At the a learned potential, harmonic, on a structure that the potential relaxed and DFT didn't level, Na3PO2S2 in Cm shows a MLIP-predicted lowest ω_opt(Γ) (< 0 if imaginary) of 101 cm-1, a maximum phonon frequency at Γ from a machine-learned interatomic potential (no NAC) of 1095 cm-1, a phonon ω_min over cell-doubling q (ML potential, < 0 if imaginary) of 46 cm-1, a most negative phonon frequency (MLIP, 0 if no imaginary modes) of 0 cm-1, a highest phonon frequency from a machine-learned interatomic potential of 1127 cm-1 and an average vibrational frequency calculated with a machine-learned force field of 310 cm-1.
At the a learned potential, harmonic, on a structure that the potential relaxed and DFT didn't level, SrAl2Si2O8 in P21 (element: Sr) shows a MLIP-predicted lowest ω_opt(Γ) (< 0 if imaginary) of 51 cm-1, a maximum phonon frequency at Γ from a machine-learned interatomic potential (no NAC) of 1138 cm-1, a phonon ω_min over cell-doubling q (ML potential, < 0 if imaginary) of 46 cm-1, a most negative phonon frequency (MLIP, 0 if no imaginary modes) of 0 cm-1, a highest phonon frequency from a machine-learned interatomic potential of 1179 cm-1 and an average vibrational frequency calculated with a machine-learned force field of 500 cm-1.
At the a learned potential, harmonic, on a structure that the potential relaxed and DFT didn't level, Hf3Zr3TcSb2 in P-62m (at: A) shows a MLIP-predicted lowest ω_opt(Γ) (< 0 if imaginary) of 76 cm-1, a maximum phonon frequency at Γ from a machine-learned interatomic potential (no NAC) of 200 cm-1, a phonon ω_min over cell-doubling q (ML potential, < 0 if imaginary) of -18 cm-1, a most negative phonon frequency (MLIP, 0 if no imaginary modes) of -18 cm-1, a highest phonon frequency from a machine-learned interatomic potential of 217 cm-1 and a frequency of the lowest phonon branch at A calculated with a machine-learned force field (negative values denote imaginary frequencies) of -18 cm-1.
At the a learned potential, harmonic, on a structure that the potential relaxed and DFT didn't level, PtSeS in R3m shows a MLIP-predicted lowest ω_opt(Γ) (< 0 if imaginary) of 218 cm-1, a maximum phonon frequency at Γ from a machine-learned interatomic potential (no NAC) of 331 cm-1, a phonon ω_min over cell-doubling q (ML potential, < 0 if imaginary) of 23 cm-1, a most negative phonon frequency (MLIP, 0 if no imaginary modes) of 0 cm-1, a highest phonon frequency from a machine-learned interatomic potential of 331 cm-1 and an average vibrational frequency calculated with a machine-learned force field of 212 cm-1.
According to PET-MAD, harmonic (on a structure that the potential relaxed and DFT didn't), SrRhN in P42/mmc (element: N) has a MLIP-predicted lowest ω_opt(Γ) (< 0 if imaginary) of 79 cm-1, a maximum phonon frequency at Γ from a machine-learned interatomic potential (no NAC) of 801 cm-1, a phonon ω_min over cell-doubling q (ML potential, < 0 if imaginary) of 41 cm-1, a most negative phonon frequency (MLIP, 0 if no imaginary modes) of 0 cm-1, a highest phonon frequency from a machine-learned interatomic potential of 855 cm-1 and an average vibrational frequency calculated with a machine-learned force field of 274 cm-1.
According to PET-MAD, harmonic, on a structure that the potential relaxed and DFT didn't, LiTaH4 in R-3m (element: H) has a MLIP-predicted lowest ω_opt(Γ) (< 0 if imaginary) of 196 cm-1, a maximum phonon frequency at Γ from a machine-learned interatomic potential (no NAC) of 1587 cm-1, a phonon ω_min over cell-doubling q (ML potential, < 0 if imaginary) of 49 cm-1, a most negative phonon frequency (MLIP, 0 if no imaginary modes) of 0 cm-1, a highest phonon frequency from a machine-learned interatomic potential of 1616 cm-1 and an average vibrational frequency calculated with a machine-learned force field of 848 cm-1.
At the a learned potential, harmonic, on a structure that the potential relaxed and DFT didn't level, RbVCl6 in R-3 (element: Rb) shows a MLIP-predicted lowest ω_opt(Γ) (< 0 if imaginary) of 53 cm-1, a maximum phonon frequency at Γ from a machine-learned interatomic potential (no NAC) of 349 cm-1, a phonon ω_min over cell-doubling q (ML potential, < 0 if imaginary) of 34 cm-1, a most negative phonon frequency (MLIP, 0 if no imaginary modes) of 0 cm-1, a highest phonon frequency from a machine-learned interatomic potential of 396 cm-1 and an average vibrational frequency calculated with a machine-learned force field of 162 cm-1.
At the PET-MAD, harmonic (on a structure that the potential relaxed and DFT didn't) level, OsPdAs4 in Fdd2 shows a MLIP-predicted lowest ω_opt(Γ) (< 0 if imaginary) of 110 cm-1, a maximum phonon frequency at Γ from a machine-learned interatomic potential (no NAC) of 316 cm-1, a phonon ω_min over cell-doubling q (ML potential, < 0 if imaginary) of 69 cm-1, a most negative phonon frequency (MLIP, 0 if no imaginary modes) of 0 cm-1, a highest phonon frequency from a machine-learned interatomic potential of 316 cm-1 and an average vibrational frequency calculated with a machine-learned force field of 187 cm-1.
According to a learned potential, harmonic, on a structure that the potential relaxed and DFT didn't, NaSi3BO8 in C2 (element: Na) has a MLIP-predicted lowest ω_opt(Γ) (< 0 if imaginary) of 35 cm-1, a maximum phonon frequency at Γ from a machine-learned interatomic potential (no NAC) of 1168 cm-1, a phonon ω_min over cell-doubling q (ML potential, < 0 if imaginary) of 37 cm-1, a most negative phonon frequency (MLIP, 0 if no imaginary modes) of 0 cm-1, a highest phonon frequency from a machine-learned interatomic potential of 1231 cm-1 and an average vibrational frequency calculated with a machine-learned force field of 567 cm-1.
According to a learned potential, harmonic, on a structure that the potential relaxed and DFT didn't, NH3OF4 in R3 has a MLIP-predicted lowest ω_opt(Γ) (< 0 if imaginary) of 59 cm-1, a maximum phonon frequency at Γ from a machine-learned interatomic potential (no NAC) of 3153 cm-1, a phonon ω_min over cell-doubling q (ML potential, < 0 if imaginary) of 7 cm-1 and a highest phonon frequency from a machine-learned interatomic potential of 3181 cm-1.
According to a learned potential, harmonic, on a structure that the potential relaxed and DFT didn't, Ca2TaO6H3 in P63cm has a MLIP-predicted lowest ω_opt(Γ) (< 0 if imaginary) of 28 cm-1, a maximum phonon frequency at Γ from a machine-learned interatomic potential (no NAC) of 3520 cm-1, a phonon ω_min over cell-doubling q (ML potential, < 0 if imaginary) of 20 cm-1, a most negative phonon frequency (MLIP, 0 if no imaginary modes) of 0 cm-1, a highest phonon frequency from a machine-learned interatomic potential of 3521 cm-1 and an average vibrational frequency calculated with a machine-learned force field of 692 cm-1.
At the a learned potential, harmonic, on a structure that the potential relaxed and DFT didn't level, K2BaS2O8 in R-3m shows a MLIP-predicted lowest ω_opt(Γ) (< 0 if imaginary) of 64 cm-1, a maximum phonon frequency at Γ from a machine-learned interatomic potential (no NAC) of 1155 cm-1, a phonon ω_min over cell-doubling q (ML potential, < 0 if imaginary) of 45 cm-1, a most negative phonon frequency (MLIP, 0 if no imaginary modes) of 0 cm-1, a highest phonon frequency from a machine-learned interatomic potential of 1212 cm-1 and an average vibrational frequency calculated with a machine-learned force field of 445 cm-1.
According to a learned potential, harmonic, on a structure that the potential relaxed and DFT didn't, BaPbBr3Cl in Pmc21 has a MLIP-predicted lowest ω_opt(Γ) (< 0 if imaginary) of 15 cm-1, a maximum phonon frequency at Γ from a machine-learned interatomic potential (no NAC) of 187 cm-1, a phonon ω_min over cell-doubling q (ML potential, < 0 if imaginary) of 7 cm-1, a most negative phonon frequency (MLIP, 0 if no imaginary modes) of 0 cm-1, a highest phonon frequency from a machine-learned interatomic potential of 204 cm-1 and an average vibrational frequency calculated with a machine-learned force field of 96 cm-1.
At the a learned potential, harmonic, on a structure that the potential relaxed and DFT didn't level, LiTl2CuS2 in P-4m2 (element: Cu) shows a MLIP-predicted lowest ω_opt(Γ) (< 0 if imaginary) of 32 cm-1, a maximum phonon frequency at Γ from a machine-learned interatomic potential (no NAC) of 399 cm-1, a phonon ω_min over cell-doubling q (ML potential, < 0 if imaginary) of 19 cm-1, a most negative phonon frequency (MLIP, 0 if no imaginary modes) of 0 cm-1, a highest phonon frequency from a machine-learned interatomic potential of 416 cm-1 and an average vibrational frequency calculated with a machine-learned force field of 161 cm-1.
According to PET-MAD, harmonic, on a structure that the potential relaxed and DFT didn't, KTh2Nb3O12 in Cmc21 has a MLIP-predicted lowest ω_opt(Γ) (< 0 if imaginary) of 23 cm-1, a maximum phonon frequency at Γ from a machine-learned interatomic potential (no NAC) of 845 cm-1, a phonon ω_min over cell-doubling q (ML potential, < 0 if imaginary) of -35 cm-1, a most negative phonon frequency (MLIP, 0 if no imaginary modes) of -35 cm-1 and a highest phonon frequency from a machine-learned interatomic potential of 858 cm-1.
At the a learned potential, harmonic, on a structure that the potential relaxed and DFT didn't level, TlBi4F in P-3m1 shows a MLIP-predicted lowest ω_opt(Γ) (< 0 if imaginary) of 14 cm-1, a maximum phonon frequency at Γ from a machine-learned interatomic potential (no NAC) of 252 cm-1, a phonon ω_min over cell-doubling q (ML potential, < 0 if imaginary) of 7 cm-1, a most negative phonon frequency (MLIP, 0 if no imaginary modes) of -21 cm-1 and a highest phonon frequency from a machine-learned interatomic potential of 279 cm-1.
According to a learned potential, harmonic, on a structure that the potential relaxed and DFT didn't, Mg3In2N4 in P-3m1 has a MLIP-predicted lowest ω_opt(Γ) (< 0 if imaginary) of 78 cm-1, a maximum phonon frequency at Γ from a machine-learned interatomic potential (no NAC) of 682 cm-1, a phonon ω_min over cell-doubling q (ML potential, < 0 if imaginary) of 46 cm-1, a most negative phonon frequency (MLIP, 0 if no imaginary modes) of 0 cm-1, a highest phonon frequency from a machine-learned interatomic potential of 720 cm-1 and an average vibrational frequency calculated with a machine-learned force field of 349 cm-1.
According to a learned potential, harmonic, on a structure that the potential relaxed and DFT didn't, Cs2NaIrI6 in Fm-3m (element: Cs) has a MLIP-predicted lowest ω_opt(Γ) (< 0 if imaginary) of -13 cm-1, a maximum phonon frequency at Γ from a machine-learned interatomic potential (no NAC) of 184 cm-1, a phonon ω_min over cell-doubling q (ML potential, < 0 if imaginary) of -12 cm-1, a most negative phonon frequency (MLIP, 0 if no imaginary modes) of -13 cm-1 and a highest phonon frequency from a machine-learned interatomic potential of 188 cm-1.
At the a learned potential, harmonic, on a structure that the potential relaxed and DFT didn't level, ordered Mg0.5Cd0.5 in Pm-3m shows a MLIP-predicted lowest ω_opt(Γ) (< 0 if imaginary) of 180 cm-1, a maximum phonon frequency at Γ from a machine-learned interatomic potential (no NAC) of 180 cm-1, a phonon ω_min over cell-doubling q (ML potential, < 0 if imaginary) of -24 cm-1, a most negative phonon frequency (MLIP, 0 if no imaginary modes) of -24 cm-1 and a highest phonon frequency from a machine-learned interatomic potential of 216 cm-1.
At the a learned potential, harmonic, on a structure that the potential relaxed and DFT didn't level, Li9B3Sb2 in C2/m shows a MLIP-predicted lowest ω_opt(Γ) (< 0 if imaginary) of 31 cm-1, a maximum phonon frequency at Γ from a machine-learned interatomic potential (no NAC) of 1416 cm-1, a phonon ω_min over cell-doubling q (ML potential, < 0 if imaginary) of -55 cm-1, a most negative phonon frequency (MLIP, 0 if no imaginary modes) of -66 cm-1 and a highest phonon frequency from a machine-learned interatomic potential of 1507 cm-1.
According to PET-OMat, harmonic, on a structure that the potential relaxed and DFT didn't, MgNiOsH7 in R3 (element: H) has a MLIP-predicted lowest ω_opt(Γ) (< 0 if imaginary) of 19 cm-1, a maximum phonon frequency at Γ from a machine-learned interatomic potential (no NAC) of 2077 cm-1, a phonon ω_min over cell-doubling q (ML potential, < 0 if imaginary) of -78 cm-1, a most negative phonon frequency (MLIP, 0 if no imaginary modes) of -78 cm-1 and a highest phonon frequency from a machine-learned interatomic potential of 2077 cm-1.
At the PET-MAD, harmonic (on a structure that the potential relaxed and DFT didn't) level, Ca2CuH5 in I4mm shows a MLIP-predicted lowest ω_opt(Γ) (< 0 if imaginary) of 107 cm-1, a maximum phonon frequency at Γ from a machine-learned interatomic potential (no NAC) of 1534 cm-1, a phonon ω_min over cell-doubling q (ML potential, < 0 if imaginary) of -538 cm-1, a most negative phonon frequency (MLIP, 0 if no imaginary modes) of -538 cm-1 and a highest phonon frequency from a machine-learned interatomic potential of 1541 cm-1.
At the PET-MAD, harmonic (on a structure that the potential relaxed and DFT didn't) level, SbIO2F4 in C2 (element: I) shows a MLIP-predicted lowest ω_opt(Γ) (< 0 if imaginary) of 29 cm-1, a maximum phonon frequency at Γ from a machine-learned interatomic potential (no NAC) of 749 cm-1, a phonon ω_min over cell-doubling q (ML potential, < 0 if imaginary) of 19 cm-1, a most negative phonon frequency (MLIP, 0 if no imaginary modes) of -18 cm-1 and a highest phonon frequency from a machine-learned interatomic potential of 754 cm-1.
At the a learned potential, harmonic, on a structure that the potential relaxed and DFT didn't level, NaMg4AlP4 in C2/m shows a MLIP-predicted lowest ω_opt(Γ) (< 0 if imaginary) of 55 cm-1, a maximum phonon frequency at Γ from a machine-learned interatomic potential (no NAC) of 426 cm-1, a phonon ω_min over cell-doubling q (ML potential, < 0 if imaginary) of 32 cm-1, a most negative phonon frequency (MLIP, 0 if no imaginary modes) of 0 cm-1, a highest phonon frequency from a machine-learned interatomic potential of 456 cm-1 and an average vibrational frequency calculated with a machine-learned force field of 239 cm-1.